Calculated properties

MgZnSe2 (space group No. 115), +1% biaxial strain in the (100) plane by DFT (PBE) => lowest zone-centre optic mode frequency (negative when imaginary) 70.82 cm⁻¹
IrCu2 (space group P-3m1) by DFT (PBEsol) => lowest zone-centre optic mode frequency (negative when imaginary) 91.54 cm⁻¹
MoS2, sheet, +0.5% uniaxial strain along a shortest lattice vector by DFT-LDA => lowest zone-centre optic mode frequency (negative when imaginary) 289.1 cm⁻¹
Nb2TiVO8 (space group No. 8) by CHGNet 0.3.0 (machine-learned potential) => lowest zone-centre optic mode frequency (negative when imaginary) 65.77 cm⁻¹